DFT results

Calculations on Mg3HgO4 (#31) with DFT (r2SCAN) yield a r2SCAN phonon thermal conductivity in the a direction at room temperature from Boltzmann transport theory of 10.72 W/(m·K), a lattice thermal conductivity along the b axis at room temperature (BTE, r2SCAN) of 8.30 W/(m·K), a lattice contribution to the c-axis thermal conductivity at room temperature from Boltzmann transport theory at the r2SCAN level of 13.10 W/(m·K), a MFP below which phonons contribute 50% of κ_lat at room temperature (r²SCAN, BTE) of 43.8 nm, a direction-averaged phonon thermal conductivity of the isotopically pure crystal at room temperature from the Boltzmann transport equation with r2SCAN of 11.01 W/(m·K) and a four-phonon (4ph) share of scattering among the phonons responsible for heat transport at room temperature from the Peierls–Boltzmann equation in r2SCAN of 15.1 %.
Calculations on Cu2BeSiS4 (I-42m) with DFT (r2SCAN) yield a r2SCAN phonon thermal conductivity in the a direction at room temperature from Boltzmann transport theory of 10.42 W/(m·K), a lattice thermal conductivity along the b axis at room temperature (BTE, r2SCAN) of 10.42 W/(m·K), a lattice contribution to the c-axis thermal conductivity at room temperature from Boltzmann transport theory at the r2SCAN level of 9.34 W/(m·K), a MFP below which phonons contribute 50% of κ_lat at room temperature (r²SCAN, BTE) of 127.1 nm, a direction-averaged phonon thermal conductivity of the isotopically pure crystal at room temperature from the Boltzmann transport equation with r2SCAN of 10.16 W/(m·K) and a four-phonon (4ph) share of scattering among the phonons responsible for heat transport at room temperature from the Peierls–Boltzmann equation in r2SCAN of 11.3 %.